cubic Ga₃AlP₄ (P-43m), Kᵢ defect, an ordered alloy, in the growth that favours it most, with chemical potentials relative to the elements of -0.66 eV for K by r2SCAN with HSE06 band edges (remark: a lower state may be missing; not checked against measurements) -> formation energy at the VBM for charge state +1 3.09 eV, ΔHf (EF = E_VBM + Eg/2) 4.23 eV
cubic MgZn₃Se₄ (P-43m), Li_Mg defect, an ordered alloy, in the growth that favours it most, with chemical potentials relative to the elements of -2.13 eV for Li and -2.91 eV for Mg by r2SCAN with HSE06 band edges (remark: not checked against measurements) -> formation energy at the VBM for charge state +1 0.97 eV, formation energy at the VBM for charge state -1 1.37 eV, ΔHf (EF = E_VBM + Eg/2) 0.05 eV
Al8SbAs7 (F-43m), interstitial O, an ordered alloy, in the growth that favours it most, with chemical potentials relative to the elements of -5.15 eV for O by r2SCAN with HSE06 band edges (remark: a lower state may be missing; not checked against measurements) -> formation energy at the VBM for charge state +2 3.20 eV, formation energy at the VBM for charge state +1 3.16 eV, formation energy at the VBM for charge state 0 3.61 eV, formation energy at the VBM for charge state -1 3.84 eV, formation energy at the VBM for charge state -2 4.46 eV, ΔHf (EF = E_VBM + Eg/2) 2.81 eV
cubic GaAl₃P₄ (P-43m), vanadium substitutional on gallium, an ordered alloy, in the growth that favours it most, with chemical potentials relative to the elements of -1.02 eV for V and -0.22 eV for Ga by r2SCAN with HSE06 band edges (remark: not checked against measurements) -> formation energy at the VBM for charge state +2 1.34 eV, formation energy at the VBM for charge state +1 1.23 eV, formation energy at the VBM for charge state 0 1.55 eV, formation energy at the VBM for charge state -1 3.58 eV, formation energy at the VBM for charge state -2 6.51 eV, ΔHf (EF = E_VBM + Eg/2) 1.55 eV
trigonal YOF, As_F defect, in the growth that favours it most, with chemical potentials relative to the elements of 0 eV for As and -4.97 eV for F by r2SCAN with HSE06 band edges (remark: an unsure finite-size correction; not checked against measurements) -> formation energy at the VBM for charge state +6 -9.57 eV, formation energy at the VBM for charge state +5 -7.29 eV
HfZrO4 (P-1), Pt on Zr's site, an ordered alloy, with the pure elements as reservoirs by HSE06 (remark: a hybrid suits this metal reservoir poorly; not checked against measurements) -> formation energy at the VBM for charge state -4 25.74 eV
rhombohedral LaAlO3 (R-3c), Ga on La's site, in the growth that favours it most, with chemical potentials relative to the elements of -0.17 eV for Ga and -4.74 eV for La by r2SCAN with HSE06 band edges (remark: not checked against measurements) -> formation energy at the VBM for charge state +2 1.61 eV, formation energy at the VBM for charge state 0 2.50 eV, formation energy at the VBM for charge state -1 5.98 eV, formation energy at the VBM for charge state -2 9.00 eV, ΔHf (EF = E_VBM + Eg/2) 2.50 eV
tetragonal Al₂SbAs (P-4m2), Hf_Al defect, an ordered alloy, in the growth that favours it most, with chemical potentials relative to the elements of -1.61 eV for Hf and -0.48 eV for Al by r2SCAN+rVV10 with HSE06 band edges + a polaron self-interaction correction (remark: not checked against measurements) -> formation energy at the VBM for charge state 0 2.46 eV
zircon-type HfSiO₄, Be_Hf defect, in the growth that favours it most, with chemical potentials relative to the elements of -4.91 eV for Be and -9.45 eV for Hf by r2SCAN with HSE06 band edges (remark: not checked against measurements) -> formation energy at the VBM for charge state +2 4.61 eV, formation energy at the VBM for charge state +1 5.79 eV, formation energy at the VBM for charge state 0 6.60 eV, formation energy at the VBM for charge state -2 9.39 eV, ΔHf (EF = E_VBM + Eg/2) 2.14 eV
orthorhombic MgZnO₂ (Pmc2₁), Co_Mg defect, an ordered alloy, in the growth that favours it most, with chemical potentials relative to the elements of 0 eV for Co and -3.52 eV for Mg by r2SCAN with HSE06 band edges (remark: the host itself is unstable; the chemical potentials are unsure; not checked against measurements) -> formation energy at the VBM for charge state +2 -2.56 eV, formation energy at the VBM for charge state +1 -1.98 eV, formation energy at the VBM for charge state 0 -0.02 eV, ΔHf (EF = E_VBM + Eg/2) -0.05 eV
cubic Al₄Sb₃As (P-43m), Ag_Al defect, an ordered alloy, in the growth that favours it most, with chemical potentials relative to the elements of 0 eV for Ag and -0.48 eV for Al by r2SCAN+rVV10 with HSE06 band edges (remark: not converged with the cell's size; not checked against measurements) -> formation energy at the VBM for charge state +1 1.75 eV
ferroelectric LiTaO₃ (R3c), Au_Li defect, in the growth that favours it most, with chemical potentials relative to the elements of 0 eV for Au and -3.31 eV for Li by r2SCAN with HSE06 band edges (remark: an unsure finite-size correction; not checked against measurements) -> formation energy at the VBM for charge state +4 -5.72 eV
cubic Ga₇AlAs₈ (F-43m), Agᵢ defect, an ordered alloy, in the growth that favours it most, with chemical potentials relative to the elements of 0 eV for Ag by r2SCAN with HSE06 band edges + a hydrogenic model with r2SCAN's band mass (remark: a lower state may be missing; not checked against measurements) -> formation energy at the VBM for charge state 0 2.85 eV
cubic InAl₃P₄ (P-43m), Agᵢ defect, an ordered alloy, in the growth that favours it most, with chemical potentials relative to the elements of 0 eV for Ag by r2SCAN with HSE06 band edges (remark: a lower state may be missing; not checked against measurements) -> formation energy at the VBM for charge state +1 0.65 eV, formation energy at the VBM for charge state -1 5.38 eV, ΔHf (EF = E_VBM + Eg/2) 1.85 eV
monoclinic Al₇BN₈ (Cm), Taᵢ defect, an ordered alloy, in the growth that favours it most, with chemical potentials relative to the elements of -0.86 eV for Ta by r2SCAN with HSE06 band edges (remark: a lower state may be missing; the guest may have taken a host atom's site; the host itself is unstable; the chemical potentials are unsure; an unsure finite-size correction; not checked against measurements) -> formation energy at the VBM for charge state +3 -3.29 eV, ΔHf (EF = E_VBM + Eg/2) 4.34 eV
zinc-blende AlP (F-43m), Au_Al defect, in the growth that favours it most, with chemical potentials relative to the elements of -0.12 eV for Au and -1.29 eV for Al by r2SCAN with HSE06 band edges (remark: the defect may not keep this charge in a larger cell; not checked against measurements) -> formation energy at the VBM for charge state +2 2.21 eV
luzonite Ga₃AlAs₄ (P-43m), Ru_Al defect, an ordered alloy, in the growth that favours it most, with chemical potentials relative to the elements of -0.6 eV for Ru and -0.88 eV for Al by r2SCAN with HSE06 band edges (remark: the defect may not keep this charge in a larger cell; not checked against measurements) -> formation energy at the VBM for charge state -3 7.49 eV
rutile (TiO₂), Clᵢ defect, in the growth that favours it most, with chemical potentials relative to the elements of -1.2 eV for Cl by r2SCAN with HSE06 band edges (remark: a lower state may be missing; not checked against measurements) -> formation energy at the VBM for charge state +4 0.38 eV, formation energy at the VBM for charge state +3 1.20 eV